Computed values

r2SCAN meta-GGA run on orthorhombic Co2RhIr2 (space group Cmmm, no. 65) finished: (ρλ)_max (worst transport axis) = 23.8 ×10⁻¹⁶ Ω m²
r2SCAN meta-GGA run on tetragonal La2MgNi3P4 (space group P-4m2, no. 115) finished: 5d orbital population per La atom (occupied states) = 2.3, 4f orbital population per La atom (occupied states) = 0.3, E_F-referenced center of mass of the occupied La 4f partial DOS = -2.19 eV, 3d orbital population per Ni atom (occupied states) = 8.9, E_F-referenced center of mass of the occupied Ni 3d partial DOS = -2.31 eV, 3p orbital population per P atom (occupied states) = 3.8
r2SCAN+rVV10 run on orthorhombic KTl4Cl5 (space group Immm, no. 71) finished: heat of formation = -1.40 eV per atom
r2SCAN meta-GGA run on tetragonal Mg2Ag2Sn (space group P4/mbm, no. 127) finished: absorptive part of the interband relative permittivity at 0.5 eV = 92, absorptive part of the interband relative permittivity at 0.75 eV = 94, absorptive part of the interband relative permittivity at 1 eV = 50, absorptive part of the interband relative permittivity at 1.25 eV = 45, absorptive part of the interband relative permittivity at 1.5 eV = 36, absorptive part of the interband relative permittivity at 2 eV = 15
r2SCAN meta-GGA run on orthorhombic Mo2Fe3B2 (space group Cmmm, no. 65) finished: average imaginary part of the interband relative permittivity (800–2500 nm) = 35
r2SCAN+U+rVV10 run on rhombohedral Tl2MnSnCl6 (space group R-3, no. 148) finished: magnetic moment per atom = 0.00 μB/atom
r2SCAN meta-GGA run on monoclinic Li3InH6 (space group P21/c, no. 14) finished: electron DOS mass m_de = 1.3 m0, effective conduction band density of states (300 K) = 3.7e+19 cm^-3, ΔE to next CB = 0.21 eV, hole effective mass m_p* = 2.1 m0, valence-band density-of-states effective mass = 4.5 m0, N_V (300 K) = 2.4e+20 cm^-3
HSE06 hybrid DFT run on monoclinic CaAg2US4 (space group Cm, no. 8) finished: calculated smallest direct band-gap energy E_g,dir = 1.66 eV
r2SCAN meta-GGA run on tetragonal Sc2Fe3Si5 (space group P4/mnc, no. 128) finished: closest Fe–Si contact distance = 2.27 Å, closest Sc–Si contact distance = 2.64 Å
r2SCAN meta-GGA run on trigonal Ba21Al40 (space group P31m, no. 157) finished: average imaginary part of the interband relative permittivity (800–2500 nm) = 40
r2SCAN meta-GGA run on tetragonal BaPt2GaSi (space group P4/nmm, no. 129) finished: hyperbolic window width = 0.00 eV, average imaginary part of the interband relative permittivity (800–2500 nm) = 39
r2SCAN meta-GGA run on tetragonal Hf6TiIn (space group P4/mmm, no. 123) finished: mean Bader effective charge Q_B of Hf = 0.11 e, mean Bader effective charge Q_B of Ti = 0.64 e, mean Bader effective charge Q_B of In = -1.33 e
r2SCAN meta-GGA run on orthorhombic TiIr2Ga2 (space group Pmmn, no. 59) finished: spectral reflectance R(λ) at 450 nm = 49 %, spectral reflectance R(λ) at 550 nm = 51 %, spectral reflectance R(λ) at 633 nm = 54 %, spectral reflectance R(λ) at 650 nm = 54 %
r2SCAN meta-GGA run on tetragonal Ag2MgGeS4 (space group I-4, no. 82) finished: single-crystal elastic constant C16 = 0.2 GPa
r2SCAN meta-GGA run on SrMg2In (space group P4/nmm) finished: heat of formation = -0.24 eV per atom
r2SCAN+rVV10 run on trigonal LiBaScBr6 (space group P-31c, no. 163) finished: average Bader volume of Li = 3.8 Å³, average Bader volume of Ba = 28.7 Å³, average Bader volume of Sc = 10.4 Å³, average Bader volume of Br = 40.2 Å³